{"compound": "amorphous Ga2O3", "system": "Ga atom (with a share of the trapped electrons; neighbours O at 1.87, 1.91, 1.96 and 1.99 Å; nearest metal Ga at 2.64 Å; 1.67 Å from the defect) at an O vacancy (charge 0; the missing O was bonded to 3 Ga; nearest metals Ga at 1.7 Å, Ga at 1.7 Å, Ga at 2.1 Å, Ga at 3.1 Å and Ga at 3.2 Å)", "method": "LAK on r2SCAN geometries", "remark": "such values missed their lab check; a learned potential made the glass", "C_Q (e²qQ/h) of ⁷¹Ga [MHz]": 24.9, "EFG tensor asymmetry": 0.71}
{"compound": "ordered Ga0.75Al0.25P", "space_group": "No. 215", "system": "palladium on the aluminum site, an ordered alloy", "method": "r2SCAN with HSE06 band edges", "remark": "a charge may not be stable", "most positive thermodynamically stable charge state [e]": 2, "q_min (lowest stable charge state) [e]": -3}
{"compound": "amorphous WO3 network", "system": "reaction W-O + H2S → W-SH + H-O of one molecule with one W-O bond, lowest found in a search over such bonds", "method": "r2SCAN+rVV10", "remark": "barely checked against measurements; a learned potential made the glass; its cells are open ones, with large voids; probably about 0.2 eV too low, to judge by coupled cluster on molecules; the search is unsure in glasses with a metal; the attacked bond doesn't fully break", "TS energy (relative to the isolated molecule and bare glass) [eV]": -0.28}
{"compound": "Pca2₁ Hf0.5Zr0.5O2 with Al on 6.25% and Ta on 6.25% of the cation sites", "system": "(001) film at 0% biaxial strain, one quasi-random Hf14Zr14Al2Ta2O64 cell", "method": "r2SCAN+rVV10", "CN_eff(Al)": 5.7, "average length of bonds to Al [Å]": 1.960, "CN_eff(Hf)": 6.6, "average length of bonds to Hf [Å]": 2.122, "CN_eff(Zr)": 6.6, "average length of bonds to Zr [Å]": 2.139}
{"compound": "zinc-blende GaAs", "system": "selenium-hydrogen pair (Se_As–H_i), charge +1, spin 1/2, about C3v symmetry, nucleus: Ga with 1 H at 1.69 Å and 3 As at 2.42 Å, 3.45 Å from the atom with the most spin", "method": "PBEsol on HSE06 geometries", "remark": "this charge is never the stable one", "Voronoi atomic spin population ρ [electrons]": 0.122}
{"compound": "gaseous CBr2I2", "system": "name: dibromodiiodomethane", "method": "binary-encounter-Bethe (BEB) theory on G0W0 levels//ωB97X-D3(BJ)", "remark": "this method missed its lab check", "maximum total EI cross section [Å²]": 21.5}
{"compound": "amorphous InGaZnO4 (cooled at 270 K/ps)", "system": "Zn atom (bonded to 4 O; 2.74 Å from the defect) at interstitial H (charge +1; as a hydroxyl; nearest metals Zn at 2.3 Å, Zn at 2.6 Å, In at 2.7 Å, Ga at 2.7 Å and Zn at 2.7 Å)", "method": "r2SCAN", "remark": "not checked against measurements; a learned potential made the glass; without the cell's charged background, about 0.2 eV higher per unit of positive charge; with the core hole its sign may differ", "ΔE_B(Zn 1s, initial state) with respect to the pristine-film Zn average [eV]": 0.38, "change in the atom's initial-state Zn 1s binding energy on introducing the defect [eV]": 0.32}
{"compound": "amorphous oxide with a metal composition of In:Ga:Zn = 5:1:3", "system": "O atom (of a hydroxyl; neighbours Zn at 2.06 Å (which has 4 O), Zn at 2.09 Å (4 O), In at 2.27 Å (4 O); H at 0.987 Å; 0.99 Å from the defect) at an O vacancy holding two H (charge +2; as one H on metal and a hydroxyl; the missing O was bonded to 2 In, 1 Ga and 1 Zn; nearest metals In at 2.2 Å, Zn at 2.2 Å, In at 2.3 Å, Ga at 2.3 Å and In at 3.4 Å)", "method": "HSE06 on r2SCAN geometries", "remark": "such values missed their lab check; a learned potential made the glass", "¹⁷O quadrupole coupling constant (C_Q) [MHz]": -4.87, "EFG tensor asymmetry": 0.29}
{"compound": "MoO2(acac)2 adsorbed on Mo(110) precovered with 4.6 NH per nm²", "system": "1.75 nm² cell, acac: acetylacetonate", "method": "rev-vdW-DF2", "remark": "this method missed its lab check on clean surfaces", "E_ads (negative if bound) [eV]": -5.50}
{"compound": "argutite (GeO2)", "system": "gallium-silicon pair (Ga_Ge–Si_Ge), charge +1, spin 1, about Cs symmetry, nucleus: Ga with 6 O at 1.87 to 2.10 Å, part of the defect, 2.1 Å from the atom with the most spin", "method": "r2SCAN on HSE06 geometries", "⁶⁹Ga nuclear quadrupole coupling eQV_zz/h [MHz]": 23.0, "Voronoi atomic spin population ρ [electrons]": -0.011}
{"compound": "Si0.5Ge0.5(100)-(2×1), with one H on each dimer atom", "system": "etch step (*Ge)2(*SiH)Ge• + CF4(g) → (*Ge)2(*SiH)GeF + CF3(g) (the dangling bond taking F from CF4), 1.22 nm² cell", "method": "HSE06-D3(BJ)//r2SCAN+rVV10", "remark": "not checked against measurements; one random arrangement of the alloy", "adsorption energy E_ads before reaction (negative = exothermic) [eV]": -0.14, "reaction energy ΔE_r (free reactants → free products) [eV]": 0.77, "energy of reaction from infinitely separated reactants to surface-bound products prior to desorption [eV]": 0.61, "desorption energy of the gas-phase product [eV]": 0.16}
{"compound": "(001)-oriented rock-salt MgO/ZnO superlattice", "system": "1 and 1 cation planes in turn, stress-free, space group P4/mmm, pseudocubic axes a ≤ b", "method": "LDA", "remark": "not checked against measurements", "a [Å]": 4.194, "b-axis length [Å]": 4.194, "unit cell parameter c [Å]": 4.186, "cell volume divided by the number of formula units [Å^3]": 18.41}
{"compound": "wurtzite AlN", "space_group": "P63mc", "system": "Ca on Al's site next to Ca on Al's site, charge +1, spin 3/2, about C1 symmetry, nucleus: Ca with 5 N at 2.16 to 2.73 Å, part of the defect, 2.28 Å from the atom with the most spin", "method": "PBEsol on HSE06 geometries", "remark": "the ground state is unsure; the isotropic part lacks core polarization", "isotropic hyperfine coupling constant a_iso of ⁴³Ca [MHz]": 1.90, "anisotropic ⁴³Ca hyperfine constant b (A∥ = a + 2b) [MHz]": -2.82}
{"compound": "protolytic elimination of CH3OH from Nb(CH3O)5 + N2H4 to form Nb(NH2NH)(CH3O)4 in the gas phase", "method": "ωB97X-D3(BJ)", "length of the first reactant's niobium–oxygen bond undergoing reaction [Å]": 1.90, "Mayer bond index for the Nb-O bond that reacts in the first reactant": 0.96, "Nb partial charge in the first reactant (Hirshfeld scheme) [e]": 1.00, "length of the reacting H–N bond in the second reactant [Å]": 1.02, "MBO of the reacting H–N bond in reactant 2": 0.99}
{"compound": "gaseous AsMe2(SMe)", "system": "name: (methanethiolato)dimethylarsine", "method": "binary-encounter-Bethe (BEB) theory on G0W0 levels//ωB97X-D3(BJ)", "remark": "not checked against measurements", "total electron-impact ionization cross section at 70 eV [Å²]": 18.3, "total electron-impact ionization cross section at 100 eV [Å²]": 17.3, "total electron-impact ionization cross section at 200 eV [Å²]": 13.0, "total electron-impact ionization cross section at 500 eV [Å²]": 7.36, "total electron-impact ionization cross section at 1000 eV [Å²]": 4.39}
{"compound": "adlayer of iPr-amd on Al-terminated Ni2Al3(10-11)", "system": "1.93 nm² cell, iPr-amd: N,N'-diisopropylacetamidinate", "method": "RPBE//rev-vdW-DF2", "remark": "not checked against measurements", "ΔE_f per adsorbate at θ = 0.5 nm⁻² (ref. CH4(g), NH3(g), H2(g)) [eV]": 7.20, "ΔE_f per adsorbate at θ = 1.0 nm⁻² (ref. CH4(g), NH3(g), H2(g)) [eV]": 7.43, "ΔE_f per adsorbate at θ = 1.6 nm⁻² (ref. CH4(g), NH3(g), H2(g)) [eV]": 7.72, "ΔE_f per adsorbate at θ = 2.1 nm⁻² (ref. CH4(g), NH3(g), H2(g)) [eV]": 8.19}
{"compound": "Si2N2O", "system": "Si primary knock-on atom (PKA), sinoite structure, axes c < b < a, bonded to 3 N and 1 O, 200-atom cell at 0 K, kicked about 3° off [100], 59° from pointing at a bonded neighbour, on a line that passes 1.5 Å from the N atom 0.9 Å ahead", "method": "r2SCAN molecular dynamics", "peak kinetic energy of the most energetic secondary recoil for a primary recoil of 35.7 eV [eV]": 3.0, "peak kinetic energy of the most energetic secondary recoil for a primary recoil of 42.8 eV [eV]": 5.0, "peak kinetic energy of the most energetic secondary recoil for a primary recoil of 46.9 eV [eV]": 6.4, "peak kinetic energy of the most energetic secondary recoil for a primary recoil of 51.4 eV [eV]": 8.2}
{"compound": "(2×1) Ge(100) with one hydrogen atom chemisorbed on each atom of the surface dimers", "system": "etch step (*Ge)Ge(OH)3 + H2O(g) → *GeH + Ge(OH)4(g) (H2O breaking the last Ge-Ge back bond; once the site has reacted with 2 H2O), 1.28 nm² cell", "method": "HSE06-D3(BJ)//r2SCAN+rVV10", "remark": "not checked against measurements", "adsorption energy E_ads before reaction (negative = exothermic) [eV]": -0.44}
{"compound": "polar dissociation of an isolated Cr(CO)5(PF3) molecule to Cr(CO)4(PF3)⁻ and CO⁺ by electron impact", "method": "PBE0-D3(BJ)//ωB97X-D3(BJ)", "remark": "not checked against measurements", "thermochemical onset at 0 K [eV]": 13.52}
{"compound": "B1 MgO", "system": "aluminum-titanium pair (Al_Mg–Ti_Mg), charge +1, spin 1, about C2v symmetry, nucleus: O with 5 Mg at 2.08 to 2.12 Å and 1 Ti at 2.14 Å, 2.14 Å from the atom with the most spin, mean of 2 alike", "method": "HSE06", "isotropic ¹⁷O hyperfine constant A_iso [MHz]": 0.12, "¹⁷O anisotropic hfi parameter (A∥ − a)/2 [MHz]": -1.83, "Voronoi atomic spin population ρ [electrons]": 0.034, "net p-electron spin within the atom's projector augmented-wave sphere [electrons]": 0.006}
{"compound": "clean bixbyite Y2O3(111) surface", "system": "O atom (in CHO2; bonded to C, and to 2 Y of the surface) of reacted HCOOH (split into CHO2 (on Y) and H (on O)), coverage 0.52 per nm²", "method": "r2SCAN on r2SCAN+rVV10 geometries", "remark": "other products may be lower", "O Bader charge (ground state) [e]": -1.33, "net Bader charge of the core-ionized oxygen atom, core-hole charge included [e]": -0.75, "screening electrons gained by the adsorbate with the core hole (Bader count, which overstates charge transfer)": 0.16}
{"compound": "amorphous oxide with a metal composition of In:Ga:Zn = 3:2:1", "system": "Ga atom (bonded to 4 O; 3.25 Å from the defect) at an O vacancy holding one H (charge -1; as H on metal; the missing O was bonded to 2 In and 1 Ga; nearest metals In at 1.9 Å, In at 2.1 Å, Ga at 2.4 Å, Ga at 3.3 Å and Ga at 3.4 Å)", "method": "r2SCAN", "remark": "such values missed their lab check; a learned potential made the glass; it may ionize in a larger cell; metals trap two of the electrons, and in HSE06 such forms are almost never as stable as charge +1", "C_Q (e²qQ/h) of ⁷¹Ga [MHz]": -19.9, "EFG tensor asymmetry": 0.27}
{"compound": "Si(100)-(2×1), with one H on each dimer atom", "system": "gain peak (mostly the antisymmetric C-H stretch of CH3 bonded to Al) in the infrared difference spectrum (after less before, reacting groups only, field normal to the surface, 20 cm-1 line width) of the step Si-H* + AlMe3 → Si-AlMe2* + CH4, 1.2 nm² cell", "method": "r2SCAN+rVV10", "remark": "not checked against measurements; the product may have lower forms", "ΔI_IR gained per cell (equal-height single line) [km/mol]": 11}
{"compound": "bare (111)-oriented silver surface", "system": "ordered monolayer of the phosphonic acid C18H39O3P (R-PO(OH)2 → RPO3* + H2, R = octadecyl)", "method": "optB88-vdW on rev-vdW-DF2 geometries", "remark": "not checked against measurements; a small difference, which magnifies errors", "ΔE_rxn per additional molecule for a coverage change from 3.47 to 3.97 nm⁻² (exothermic if negative) [eV]": -0.5, "ΔE_rxn per additional molecule for a coverage change from 3.97 to 4.63 nm⁻² (exothermic if negative) [eV]": -1.5}